Calculated properties

Calculations on a neutral Ba vacancy (next to 8 Ba, 3 Ga and 4 Ge) in Ba4Ga3Ge (space group Pmm2) (32-atom cell) with r²SCAN+D3(BJ) yield an average DOS within approximately ±0.4 eV of the Fermi level of 0.785 states/eV per atom. Calculations on a Cu(Co) center in hexagonal cobalt tungsten phosphide (CoWP2) (space group P63/mmc) (on 1 of 8 sublattice sites) with LDA yield an average DOS within approximately ±0.4 eV of the Fermi level of 0.385 states/eV per atom. Calculations on tetragonal intermetallic TaW8 (space group I4/mmm) with LDA yield an average DOS within approximately ±0.4 eV of the Fermi level of 0.406 states/eV per atom. With r2SCAN, we obtain for trigonal tantalum niobium vanadium carbide (Ta2Nb3VC3) (space group P3m1) an average DOS within approximately ±0.4 eV of the Fermi level of 0.379 states/eV per atom. Calculations on tetragonal PdCuAsO (space group P4/nmm) with revTPSS yield an average DOS within approximately ±0.4 eV of the Fermi level of 0.549 states/eV per atom. Calculations on orthorhombic intermetallic W2Ir3Co3 (space group Amm2) with r²SCAN+rVV10 yield an average DOS within approximately ±0.4 eV of the Fermi level of 0.536 states/eV per atom, a spin polarisation of the electronic states near the Fermi level of 7.97 % and a maximum site-projected spin moment of 1.308 Bohr magnetons. With PBEsol, we obtain for a S(O) center (site 1 of 9) in monoclinic titanium oxide (TiO) (space group Pm) (on 1 of 18 sublattice sites) an average DOS within approximately ±0.4 eV of the Fermi level of 0.364 states/eV per atom. Calculations on an Au(Ru) center in tetragonal intermetallic RuRhPt2Al4 (space group P4mm) (on 1 of 4 sublattice sites) with PBEsol yield an average DOS within approximately ±0.4 eV of the Fermi level of 0.342 states/eV per atom. With PBEsol, we obtain for B substituting for Si (next to 6 Si) in GeSi7 (space group R-3m) (1 in 28) an average DOS within approximately ±0.4 eV of the Fermi level of 0.473 states/eV per atom. Calculations on a Mo(Nb)^{0} center in monoclinic intermetallic NbMo5 (space group C2/m) (36-atom host supercell) with r²SCAN+SOC yield an average DOS within approximately ±0.4 eV of the Fermi level of 0.534 states/eV per atom. With optB88-vdW, we obtain for tetragonal intermetallic TiRhPdGa (space group I-4m2) (remark: doubtful: the average over energy may be far from the value at the Fermi level itself, and can even change the other way) an average DOS within approximately ±0.4 eV of the Fermi level of 0.592 states/eV per atom. With HSE06+D3(BJ), we obtain for a P(S) center (site 3 of 7) in trigonal TaMo3S7Se (space group P3m1) (on 1 of 28 sublattice sites) an average DOS within approximately ±0.4 eV of the Fermi level of 0.143 states/eV per atom. With BEEF-vdW, we obtain for an O(S) center in NiAs-type TiS (on 1 of 18 sublattice sites) an average DOS within approximately ±0.4 eV of the Fermi level of 0.655 states/eV per atom. With PBEsol, we obtain for a (10-10) slab of hexagonal magnesium nickel silicide (Mg2NiSi) (space group P63/mmc) (10.6 Å thick layer) an average DOS within approximately ±0.4 eV of the Fermi level of 0.372 states/eV per atom. With vdW-DF-cx, we obtain for ScNb2Rh9 (space group P4/mmm) an average DOS within approximately ±0.4 eV of the Fermi level of 0.812 states/eV per atom. With LDA, we obtain for triclinic Ta7Nb7V7C12P2 (space group P1) (closely spaced dopants) an average DOS within approximately ±0.4 eV of the Fermi level of 0.482 states/eV per atom.